DFT results

Crystal & Case & Theory & Remark & Oxygen-17 quadrupolar coupling C_Q [MHz] & Electric field gradient asymmetry parameter \\
\hline
low-density a-InGaZnO$_{4}$ (ρ = 4.75 g/cm³) & O atom (bonded to 2 In and 1 Ga; 3.33 Å from the defect) at interstitial H (charge -1; as a hydroxyl; nearest metals Zn at 2.5 Å, In at 2.8 Å, Ga at 2.9 Å, In at 2.9 Å and Ga at 3.5 Å) & DFT (r2SCAN) & such values missed their lab check; a learned potential made the glass; it may ionize in a larger cell; metals trap two of the electrons, and in HSE06 such forms are almost never as stable as charge +1; includes a lasting rearrangement of the glass & 5.14 & 0.38 \\